Computed values

DFT-HSE06 predicts that the (010) surface of orthorhombic CdKF<sub>3</sub> (top layer KF, then F, from the bulk band edges) has an electron affinity of 1.86 eV.
r²SCAN+rVV10 with HSE06 band edges gives antisite Ag on the Sn sublattice in SnAg<sub>2</sub>Te<sub>2</sub>Se (Cmc2<sub>1</sub>, no. 36) (remark: further charges may be stable) a unpaired electrons (charge 0) of 1, a unpaired electrons (charge -1) of 2 and a unpaired electrons (charge -2) of 1.
DFT-r2SCAN predicts that the (010) surface of MoO<sub>3</sub> (Cmcm, no. 63) (top layer 2 O, then Mo) has an outer atoms move out from slab middle (O) of 0.06 Å.
r²SCAN+rVV10 with HSE06 band edges predicts that H in an interstitial position in CdTe (P6<sub>4</sub>22, no. 181) has a transition level above valence band (+1/0) of 0.92 eV and a transition level below conduction band (+1/0) of 0.00 eV.
DFT-HSE06 gives Cl migration by the interstitial mechanism in SiC (F-43m) (3C, charge -1) (remark: At the lowest form or the saddle a carrier is only weakly bound, and spreads over much of the supercell) a migration barrier (in all three dimensions) of 1.45 eV.
r²SCAN with HSE06 band edges predicts that H in an interstitial position in AgMoO<sub>6</sub>P (P2<sub>1</sub>/c, no. 14) (at the chemical potential limit most favorable to the defect) (remark: further charges may be stable) has a formation energy with Fermi level in mid gap of 0.12 eV.
DFT-r2SCAN gives dilute O on the B site in V<sub>3</sub>B<sub>2</sub> (P4/mbm, no. 127) a heat of solution at saturation of 2.35 eV and a change of volume of -0.1 Å³ per solute atom.
r²SCAN with HSE06 band edges predicts that F on O's site in Sr3B6O11F2 (P21) (site 2a at 0.31 0.02 0.69, in the growth that favours it most) has a formation energy with Fermi level at valence band top (charge +1) of -2.51 eV and a formation energy with Fermi level at valence band top (charge -1) of 7.52 eV.